First-principles data

ZrVI6 (space group P-31m)
functional: LDA
remark: not the ground state; doubtful: the moment doesn't fit the electron count, so bands are partly filled on this k-mesh
highest spin magnetic moment among all atomic sites: 2.627 Bohr magnetons

TlMnVCl6 (space group P312), (11-20)-oriented surface, film thickness 9.5 Å
functional: r2SCAN
highest spin magnetic moment among all atomic sites: 4.546 Bohr magnetons

MnSnSe4 (space group C2/m), ultrathin sheet, layer count 2
functional: r2SCAN+rVV10
highest spin magnetic moment among all atomic sites: 3.409 Bohr magnetons

HfTiV2Se8 (space group C2/m), sheet, 2 layers
functional: HSE06+D3(BJ)
highest spin magnetic moment among all atomic sites: 1.659 Bohr magnetons

CoAs2O6 (space group P-31m), (10-11) surface, 9.1 Å film
functional: HSE06
remark: not the ground state
highest spin magnetic moment among all atomic sites: 2.731 Bohr magnetons

silica (space group P6322), substitutional Re on the Si site (Re_Si), 8.33% Re-doped
functional: TASK
remark: doubtful: differences from other cells or methods may come from unequal k-meshes, smearings or other settings
highest spin magnetic moment among all atomic sites: 0.856 Bohr magnetons

orthorhombic gadolinium fluoride, (010)-oriented surface, film thickness 7.0 Å
functional: r2SCAN
highest spin magnetic moment among all atomic sites: 6.928 Bohr magnetons

Sc2ZnSnN4 (space group Pm), neutral Sn vacancy defect (Vac_Sn), supercell of 32 atoms
functional: r2SCAN+D3(BJ)
highest spin magnetic moment among all atomic sites: 0.663 Bohr magnetons